{"compound": "calcium gold oxide CaAuO2", "space_group": "C2/m, no. 12", "method": "vdW-DF2", "orientationally averaged effective hole mass (harmonic average) [m₀]": 0.469}
{"compound": "Na2Mg2PSb", "space_group": "P4mm", "method": "MGGAC", "remark": "doubtful", "orientationally averaged effective hole mass (harmonic average) [m₀]": 0.565}
{"compound": "lead tin iodide Pb2SnI6", "space_group": "R-3m, no. 166", "method": "rVV10", "orientationally averaged effective hole mass (harmonic average) [m₀]": 0.721, "G_Hill [GPa]": 7.42, "isotropic Young's modulus in the Voigt–Reuss–Hill (VRH) scheme [GPa]": 19.42, "c11 [GPa]": 28.21, "c12 [GPa]": 11.35}
{"compound": "barium beryllium arsenide BaBe2As2", "space_group": "I4/mmm, no. 139", "method": "r²SCAN", "orientationally averaged effective hole mass (harmonic average) [m₀]": 0.186}
{"compound": "Mg4Bi2AsPO12", "space_group": "Amm2, no. 38", "method": "r²SCAN", "remark": "doubtful", "orientationally averaged effective hole mass (harmonic average) [m₀]": 2.403}
{"compound": "magnesium titanium oxide Mg6TiO8", "space_group": "Fm-3m, no. 225", "method": "LDA+U", "orientationally averaged effective hole mass (harmonic average) [m₀]": 1.914}
{"compound": "zinc mercury sulfide Zn2HgS3", "space_group": "I212121, no. 24", "method": "GGA-PBEsol", "remark": "doubtful: the gap is so narrow that the bands may be inverted", "orientationally averaged effective hole mass (harmonic average) [m₀]": 0.382}
{"compound": "K2PbSeTe", "space_group": "P21/m", "method": "GGA-PBEsol", "orientationally averaged effective hole mass (harmonic average) [m₀]": 0.620, "G_Hill [GPa]": 5.95, "isotropic Young's modulus in the Voigt–Reuss–Hill (VRH) scheme [GPa]": 15.59, "Poisson's ratio (Voigt–Reuss–Hill average)": 0.309, "speed of sound (longitudinal, polycrystalline) [km s⁻¹]": 2.297, "S-wave velocity of the polycrystalline material [km s⁻¹]": 1.208}
{"compound": "K2GeF2Cl4", "space_group": "I4/mmm, no. 139", "method": "GGA-PBEsol", "remark": "doubtful", "orientationally averaged effective hole mass (harmonic average) [m₀]": 1.262}
{"compound": "K2Bi2O2SSe", "space_group": "P4mm", "method": "rVV10", "orientationally averaged effective hole mass (harmonic average) [m₀]": 1.040}
{"compound": "Hg2Zn3S2Te3", "space_group": "Imm2", "method": "r²SCAN", "remark": "doubtful: the gap is so narrow that the bands may be inverted", "orientationally averaged effective hole mass (harmonic average) [m₀]": 0.126}
{"compound": "Mg2Si2P3As", "space_group": "C2, no. 5", "method": "PBEsol+D3", "orientationally averaged effective hole mass (harmonic average) [m₀]": 0.312}
{"compound": "Mg4SSeTe2", "space_group": "R3m, no. 160", "method": "LDA", "orientationally averaged effective hole mass (harmonic average) [m₀]": 0.479}
{"compound": "magnesium cadmium zinc oxide MgCd2Zn3O6", "space_group": "P3m1, no. 156", "method": "MN15-L", "orientationally averaged effective hole mass (harmonic average) [m₀]": 0.526}
{"compound": "B4P2AsSb", "space_group": "R3m, no. 160", "method": "GGA-PBEsol", "remark": "doubtful: the gap is so narrow that the bands may be inverted", "orientationally averaged effective hole mass (harmonic average) [m₀]": 0.296}
{"compound": "Ag2CdSiSe2S2", "space_group": "Pc, no. 7", "method": "AM05", "orientationally averaged effective hole mass (harmonic average) [m₀]": 0.848}